Calculated properties

At the TASK level, a sheet of Ta2BSe2 (R-3m) (1 layer) shows a density of states within about 0.2 eV of the Fermi level of 0.274 states/eV per atom.
At the r2SCAN level, a sheet of NiTeS (P3m1) (2 layers) shows a density of states within about 0.2 eV of the Fermi level of 0.425 states/eV per atom.
At the PBEsol level, a (010)-cut slab of Ta₂NbP (film thickness ~14 Å, plane indexed on the ordered lattice, Mo replacing the outermost Nb atoms) shows a density of states within about 0.2 eV of the Fermi level of 0.659 states/eV per atom.
According to HISS, the (1 1 0) tetragonal IrCoGa₂ surface (P4/mmm) (thickness t = 6.3 Å) has a density of states within about 0.2 eV of the Fermi level of 0.251 states/eV per atom, a spin polarisation near the Fermi level of -2.75 % and a largest spin moment on one atom of 1.852 μB.
At the PBEsol level, the (001) surface of TiTaGe (I4/mmm) (14.1 Å film) shows a density of states within about 0.2 eV of the Fermi level of 0.713 states/eV per atom.
According to PBEsol, the (1 0 1) surface of tetragonal IrO₂ (iridium oxide) (P4₂/mnm) (thickness t = 10.3 Å) has a density of states within about 0.2 eV of the Fermi level of 0.548 states/eV per atom.
According to optB88-vdW, MoReS3Se (Cm) has a density of states within about 0.2 eV of the Fermi level of 0.499 states/eV per atom.
At the r²SCAN+rVV10+SOC level, the (110) surface of Li8Pb3 (C2/m) (4.0 Å film) shows a density of states within about 0.2 eV of the Fermi level of 0.228 states/eV per atom.
According to HSEsol, the (1 0 0) tetragonal SrLa₄Te₅ surface (I4/mmm) (thickness t = 6.8 Å) has a density of states within about 0.2 eV of the Fermi level of 0.423 states/eV per atom.
According to vdW-DF2, the (10-11) rhombohedral Hf₆Zn₇ surface (R-3m) (thickness t = 8.8 Å) has a density of states within about 0.2 eV of the Fermi level of 0.955 states/eV per atom.
At the PBEsol level, the (100) surface of NbWGe2Si2 (C2/m) (16.3 Å film) shows a density of states within about 0.2 eV of the Fermi level of 0.468 states/eV per atom.
According to optB88-vdW, the (1 0 0) tetragonal HfTaAu surface (P4/nmm) (thickness t = 10.3 Å) has a density of states within about 0.2 eV of the Fermi level of 0.852 states/eV per atom.
According to r²SCAN+SOC, the (0 0 1) monoclinic Ba₂InTe₄ surface (P2₁/m) (thickness t = 9.3 Å) has a density of states within about 0.2 eV of the Fermi level of 0.074 states/eV per atom.
According to PBEsol, the (10-10) hexagonal LaRhIn surface (P-62m) (thickness t = 13.1 Å) has a density of states within about 0.2 eV of the Fermi level of 0.739 states/eV per atom.
According to vdW-DF-cx, the (100) surface of YZrGe (P4/nmm) (4.1 Å film) has a density of states within about 0.2 eV of the Fermi level of 1.549 states/eV per atom.
According to MS0, orthorhombic AuAg₂ (Immm) has a density of states within about 0.2 eV of the Fermi level of 0.258 states/eV per atom and a mean Fermi velocity of 11.90 10⁵ m/s.